Calculated properties

At the r²SCAN level, LaCo2Ga2 (space group I4/mmm) shows a Co NQCC (absolute value) of 7.62 MHz, a highest ν_NQR(Co) of 1.63 MHz, a Vzz at the Ga nucleus of 4.42 ×10²¹ V/m², an asymmetry parameter of the electric field gradient at Ga of 0.00, a Ga NQCC (absolute value) of 18.3 MHz and a highest ν_NQR(Ga) of 9.14 MHz. According to r²SCAN, AsGeV (space group No. 129) has a Ge NQCC (absolute value) of 46.6 MHz, a highest ν_NQR(Ge) of 7.77 MHz, a Vzz at the As nucleus of -3.39 ×10²¹ V/m², an asymmetry parameter of the electric field gradient at As of 0.00, an As NQCC (absolute value) of 25.5 MHz and a highest ν_NQR(As) of 12.7 MHz. According to r²SCAN, NaLiCO3 (space group P-62m) has a Li NQCC (absolute value) of 0.179 MHz and a highest ν_NQR(Li) of 0.091 MHz. At the r²SCAN level, BiO12P4Rb (space group No. 15) shows a Bi NQCC (absolute value) of 58.5 MHz and a highest ν_NQR(Bi) of 9.48 MHz. At the r²SCAN level, Ge2In2La5 (space group No. 64) shows a Ge NQCC (absolute value) of 42.8 MHz and a highest ν_NQR(Ge) of 7.12 MHz. According to r2SCAN+rVV10, Ag2CsI4Rb (space group No. 23) has a Rb NQCC (absolute value) of 5.60 MHz, a highest ν_NQR(Rb) of 3.02 MHz, a Vzz at the Ag nucleus of -15.6 ×10²¹ V/m², an asymmetry parameter of the electric field gradient at Ag of 0.01, a Vzz at the I nucleus of 35.0 ×10²¹ V/m² and an asymmetry parameter of the electric field gradient at I of 0.15. At the r²SCAN level, CoHf3Pd2Zn3 (space group No. 189) shows a Co NQCC (absolute value) of 22.1 MHz, a highest ν_NQR(Co) of 4.73 MHz, a Vzz at the Pd nucleus of 0.22 ×10²¹ V/m², an asymmetry parameter of the electric field gradient at Pd of 0.00, a Pd NQCC (absolute value) of 3.47 MHz and a highest ν_NQR(Pd) of 1.04 MHz. According to r2SCAN+rVV10, C18H8Cl2CuI2N2O2 (space group No. 14) has a Cu NQCC (absolute value) of 15.1 MHz, a highest ν_NQR(Cu) of 8.09 MHz, a Vzz at the O nucleus of 12.2 ×10²¹ V/m², an asymmetry parameter of the electric field gradient at O of 0.18, an O NQCC (absolute value) of 7.56 MHz and a highest ν_NQR(O) of 2.25 MHz. At the r2SCAN+rVV10 level, Cs2Pd3S4 (space group Fmmm) shows a S NQCC (absolute value) of 2.78 MHz and a highest ν_NQR(S) of 1.41 MHz. According to r²SCAN, NSbTi2 (space group No. 194) has a Sb NQCC (absolute value) of 286 MHz, a highest ν_NQR(Sb) of 85.8 MHz, a Vzz at the N nucleus of -0.49 ×10²¹ V/m², an asymmetry parameter of the electric field gradient at N of 0.00, a N NQCC (absolute value) of 0.244 MHz and a highest ν_NQR(N) of 0.183 MHz. According to r2SCAN+rVV10, C13H14BrNO3S (space group No. 2) has a S NQCC (absolute value) of 1.87 MHz, a highest ν_NQR(S) of 0.984 MHz, a Vzz at the Br nucleus of 73.6 ×10²¹ V/m², an asymmetry parameter of the electric field gradient at Br of 0.11, a Br NQCC (absolute value) of 549 MHz and a highest ν_NQR(Br) of 275 MHz. At the r²SCAN level, Ga2NiPt4Sc (space group No. 123) shows a Ni NQCC (absolute value) of 13.1 MHz and a highest ν_NQR(Ni) of 6.53 MHz. According to r²SCAN, KLiBaF4 (space group Cmcm) has a Li NQCC (absolute value) of 0.147 MHz, a highest ν_NQR(Li) of 0.073 MHz, a Vzz at the Ba nucleus of -6.97 ×10²¹ V/m², an asymmetry parameter of the electric field gradient at Ba of 0.18, a Ba NQCC (absolute value) of 39.8 MHz and a highest ν_NQR(Ba) of 20.0 MHz. According to r2SCAN+rVV10, BiInS (space group Pnma) has an In NQCC (absolute value) of 254 MHz, a highest ν_NQR(In) of 42.2 MHz, a Vzz at the S nucleus of -6.35 ×10²¹ V/m², an asymmetry parameter of the electric field gradient at S of 0.08, a S NQCC (absolute value) of 10.7 MHz and a highest ν_NQR(S) of 5.34 MHz. According to r2SCAN+rVV10, C8H20BNaO4 (space group No. 18) has a B NQCC (absolute value) of 0.243 MHz and a highest ν_NQR(B) of 0.121 MHz. According to r²SCAN, B2Ca2Rh5Ti (space group No. 127) has a Ti NQCC (absolute value) of 10.4 MHz, a highest ν_NQR(Ti) of 2.23 MHz, a Vzz at the B nucleus of 0.06 ×10²¹ V/m², an asymmetry parameter of the electric field gradient at B of 0.60, a B NQCC (absolute value) of 0.062 MHz and a highest ν_NQR(B) of 0.033 MHz. According to r2SCAN+U, BCoNi2O5 (space group No. 55) has a B NQCC (absolute value) of 2.60 MHz and a highest ν_NQR(B) of 1.30 MHz. At the r²SCAN level, AuCuO2 (space group No. 166) shows an O NQCC (absolute value) of 3.93 MHz and a highest ν_NQR(O) of 1.18 MHz. According to r²SCAN, Ir2NbSrZr (space group No. 119) has a Zr NQCC (absolute value) of 54.0 MHz, a highest ν_NQR(Zr) of 16.2 MHz, a Vzz at the Nb nucleus of 9.14 ×10²¹ V/m², an asymmetry parameter of the electric field gradient at Nb of 0.00, a Nb NQCC (absolute value) of 70.7 MHz and a highest ν_NQR(Nb) of 11.8 MHz. According to r2SCAN+U, BCoLiO3 (space group No. 2) has a Co NQCC (absolute value) of 50.5 MHz, a highest ν_NQR(Co) of 10.8 MHz, a Vzz at the B nucleus of 2.72 ×10²¹ V/m², an asymmetry parameter of the electric field gradient at B of 0.14, a B NQCC (absolute value) of 2.67 MHz and a highest ν_NQR(B) of 1.34 MHz. According to r2SCAN+rVV10, CrNb2Te6 (space group C2/m) has a Nb NQCC (absolute value) of 41.7 MHz and a highest ν_NQR(Nb) of 6.40 MHz. At the r²SCAN level, CoRuRh6 (space group P4/mmm) shows a Ru NQCC (absolute value) of 6.10 MHz and a highest ν_NQR(Ru) of 1.83 MHz. According to r2SCAN+U, F8Ni2SrZn (space group No. 65) has a Zn NQCC (absolute value) of 10.3 MHz, a highest ν_NQR(Zn) of 2.88 MHz, a Vzz at the Ni nucleus of -3.50 ×10²¹ V/m², an asymmetry parameter of the electric field gradient at Ni of 0.12, a Ni NQCC (absolute value) of 13.7 MHz and a highest ν_NQR(Ni) of 6.88 MHz. At the r²SCAN level, Ba2Pd4Sn3Ge (space group P-4m2) shows a Ge NQCC (absolute value) of 43.0 MHz and a highest ν_NQR(Ge) of 7.16 MHz. According to r²SCAN, La2NNiPt (space group No. 123) has a Ni NQCC (absolute value) of 19.7 MHz, a highest ν_NQR(Ni) of 9.83 MHz, a Vzz at the N nucleus of 1.75 ×10²¹ V/m², an asymmetry parameter of the electric field gradient at N of 0.00, a N NQCC (absolute value) of 0.866 MHz and a highest ν_NQR(N) of 0.649 MHz. At the r²SCAN level, BiHMg2 (space group No. 62) shows a H NQCC (absolute value) of 0.035 MHz and a highest ν_NQR(H) of 0.028 MHz. According to r²SCAN, CoLa3Sr (space group No. 65) has a Co NQCC (absolute value) of 21.9 MHz and a highest ν_NQR(Co) of 4.43 MHz. According to r²SCAN, B4MoNi2 (space group No. 71) has a Ni NQCC (absolute value) of 20.3 MHz and a highest ν_NQR(Ni) of 11.0 MHz. At the r²SCAN level, CrPd2Pt5 (space group I4/mmm) shows a Pd NQCC (absolute value) of 10.7 MHz and a highest ν_NQR(Pd) of 3.01 MHz. At the r²SCAN level, IrLaZr (space group No. 129) shows a Zr NQCC (absolute value) of 26.0 MHz and a highest ν_NQR(Zr) of 7.79 MHz. At the r²SCAN level, FeNb2V (space group No. 123) shows a V NQCC (absolute value) of 3.27 MHz, a highest ν_NQR(V) of 0.700 MHz, a Vzz at the Fe nucleus of -2.82 ×10²¹ V/m² and an asymmetry parameter of the electric field gradient at Fe of 0.00. At the r²SCAN level, H3LaS3 (space group No. 176) shows a H NQCC (absolute value) of 0.158 MHz, a highest ν_NQR(H) of 0.119 MHz, a Vzz at the S nucleus of 16.9 ×10²¹ V/m², an asymmetry parameter of the electric field gradient at S of 0.10, a S NQCC (absolute value) of 28.4 MHz and a highest ν_NQR(S) of 14.2 MHz.